bare hexagonal La2O3(0001), reaction MoO2Cl2 → MoO2Cl* + Cl* (dissociative adsorption), 1.20 nm² simulation cell by r2SCAN+rVV10 → new Mo-O bond length in the product 2.22 Å, new Cl-La bond length in the product 3.01 Å
a-SiO2 with an OH site density of 4.1 sites/nm², reaction Mo(cht)(CO)3 → Mo(cht)(CO)2* + CO (Mo(cht)(CO)3 = tricarbonyl(cycloheptatriene)molybdenum), 1.45 nm² periodic slab model by r2SCAN+rVV10 (remark: one patch of a glass that a learned potential made; the slab has a lower form) → newly formed Mo-O bond length in the product 2.43 Å
hydroxylated monoclinic HfO2(-111), with 2.3 terminal OH and 2.3 bridging OH per nm², reaction O-H* + Mo(NtBu)2(NMe2)2 → O-Mo(NtBu)2(NMe2)* + HNMe2 (first ligand exchange), 1.31 nm² cell by r2SCAN+rVV10 → new Mo-O bond length in the product 2.07 Å
OH- and NH-terminated β-Si3N4(0001) (6.0 OH/nm², 6.0 NH/nm²), reaction O-H* + MoCp2H2 → O-MoH(C5H5)2* + H2 (MoCp2H2 = bis(cyclopentadienyl)dihydridomolybdenum), 1.50 nm² periodic slab model by r2SCAN+rVV10 (remark: the slab has a lower form) → newly formed Mo-O bond length in the product 2.14 Å